## orthorhombic Ti-Ta-Al compound TiTaAl4 in Amm2, no. 38, (010) face, 7.9 Å film
r²SCAN+SOC results
DOS near E_F (about ±0.2 eV): 0.463 states/eV per atom

## CoPtGeSi in P21
DFT (PBEsol) results
DOS near E_F (about ±0.2 eV): 0.377 states/eV per atom

## Li3LaBi2, (10-10) film, about 12 Å thick, with In for the outermost Li
PBE+D3 results
DOS near E_F (about ±0.2 eV): 0.353 states/eV per atom

## orthorhombic molybdenum boride MoB4 in Immm, no. 71, (110) face, 10.2 Å film
DFT (PBE) results
DOS near E_F (about ±0.2 eV): 0.247 states/eV per atom

## tetragonal lanthanum iridium silicide LaIrSi3 in I4mm, no. 107, (100) face, 8.6 Å film
DFT (PBE) results
DOS near E_F (about ±0.2 eV): 0.477 states/eV per atom

## NaCl-type CHf, (001) face, 9.3 Å film
RPBE results
DOS near E_F (about ±0.2 eV): 0.151 states/eV per atom

## triclinic magnesium silicide MgSi in P-1, no. 2, (010) face, 11.5 Å film
DFT (r2SCAN) results
DOS near E_F (about ±0.2 eV): 0.191 states/eV per atom

## rhombohedral ordered Hf0.5Zr0.5RuSb in R3m, no. 160, (11-20) face, 6.6 Å film
DFT (PBE) results
remark: doubtful: the cell's symmetry or starting geometry may have kept it from a lower structure
DOS near E_F (about ±0.2 eV): 1.176 states/eV per atom

## NiAs-type PV in P63/mmc, no. 194, (10-10) face, 5.4 Å film
DFT (PBEsol) results
DOS near E_F (about ±0.2 eV): 0.973 states/eV per atom

## CoNiSi4 in P4/mmm, (101) surface, 9.2 Å film
DFT (LDA) results
DOS near E_F (about ±0.2 eV): 0.215 states/eV per atom

## orthorhombic GeNiPdSi in Pmn21, no. 31
DFT (PBEsol) results
DOS near E_F (about ±0.2 eV): 0.324 states/eV per atom

## tetragonal thorium germanide Th3Ge2 in P4/mbm, no. 127, (101) face, 3.6 Å film
DFT (PBEsol) results
DOS near E_F (about ±0.2 eV): 1.463 states/eV per atom

## bcc In, (110) face, 15.8 Å film
DFT (LDA) results
DOS near E_F (about ±0.2 eV): 0.519 states/eV per atom

## fcc Ti
DFT (r2SCAN) results
DOS near E_F (about ±0.2 eV): 1.549 states/eV per atom
average v_F: 3.522 10⁵ m/s

## hexagonal Lu-Al compound LuAl3 in P63/mmc, no. 194, (0001) face, 4.6 Å film
DFT (LDA) results
remark: doubtful
DOS near E_F (about ±0.2 eV): 0.486 states/eV per atom

## monoclinic ordered Hf0.5Zr0.5In in P21/m, no. 11, (010) face, 4.1 Å film
DFT (PBEsol) results
remark: doubtful
DOS near E_F (about ±0.2 eV): 0.847 states/eV per atom

## NaTiAsCl in R3m
DFT (LDA) results
DOS near E_F (about ±0.2 eV): 0.677 states/eV per atom
average v_F: 2.652 10⁵ m/s

## L21 Co2FeGe
DFT (PBE) results
remark: doubtful
DOS near E_F (about ±0.2 eV): 0.787 states/eV per atom
spin polarization near the Fermi level: -52.26 %

## monoclinic Co-Al compound Co2Al5 in C2/m, no. 12
DFT (LDA) results
DOS near E_F (about ±0.2 eV): 0.409 states/eV per atom

## tetragonal copper thallium selenide Cu2TlSe2 in I4/mmm, no. 139, (101) face, 3.7 Å film
DFT (PBE) results
remark: doubtful
DOS near E_F (about ±0.2 eV): 0.264 states/eV per atom

## hexagonal Al4P2S3 in P-6m2, no. 187, (11-20) face, 15.1 Å film
vdW-DF-cx results
DOS near E_F (about ±0.2 eV): 0.149 states/eV per atom

## BiPd in P63/mmc, (11-20) surface, 8.5 Å film
rVV10 results
remark: doubtful
DOS near E_F (about ±0.2 eV): 0.577 states/eV per atom

## monoclinic tantalum gallium arsenide TaGaAs in C2, no. 5, (001) face, 4.5 Å film
DFT (LDA) results
DOS near E_F (about ±0.2 eV): 0.486 states/eV per atom

## rhombohedral COTi2 in R-3m, no. 166
DFT (PBEsol) results
DOS near E_F (about ±0.2 eV): 0.414 states/eV per atom
average v_F: 4.914 10⁵ m/s
VRH shear modulus G: 146.8 GPa
VRH-averaged elastic modulus E: 366.7 GPa
C11: 442.4 GPa
C12: 148.8 GPa

## orthorhombic Ag-Cu-Al compound AgCuAl in Imm2, no. 44, (010) face, 4.8 Å film
DFT (r2SCAN) results
DOS near E_F (about ±0.2 eV): 0.366 states/eV per atom

## monoclinic molybdenum rhenium sulfide Mo3ReS8 in Pm, no. 6, sheet, 2 layers
DFT (PBE) results
DOS near E_F (about ±0.2 eV): 0.451 states/eV per atom

## rock-salt TiN in Fm-3m, (110) surface, 9.0 Å film
DFT (PBEsol) results
DOS near E_F (about ±0.2 eV): 0.397 states/eV per atom

## trigonal Ni-Co-Pd compound NiCoPd in P3m1, no. 156
DFT (PBE) results
DOS near E_F (about ±0.2 eV): 1.244 states/eV per atom
average v_F: 2.954 10⁵ m/s
spin polarization near the Fermi level: -72.51 %
largest local spin magnetic moment μ_spin: 1.946 Bohr magnetons

## orthorhombic platinum palladium silicide PtPdSi2 in Pmn21, no. 31, (100) face, 8.8 Å film
DFT (PBEsol) results
DOS near E_F (about ±0.2 eV): 0.378 states/eV per atom

## tetragonal Mn-Au-Zn compound MnAuZn2 in P4/mmm, no. 123, (110) face, 7.8 Å film
DFT (PBEsol) results
DOS near E_F (about ±0.2 eV): 0.581 states/eV per atom
spin polarization near the Fermi level: -37.48 %
largest local spin magnetic moment μ_spin: 3.409 Bohr magnetons

## LiFe2ZnAs2 in Pmma, (110) surface, 5.8 Å film
DFT (PBEsol) results
remark: doubtful
DOS near E_F (about ±0.2 eV): 0.942 states/eV per atom

## trigonal hafnium telluride HfTe2 in P-3m1, no. 164
DFT (LDA) results
DOS near E_F (about ±0.2 eV): 0.307 states/eV per atom
average v_F: 5.147 10⁵ m/s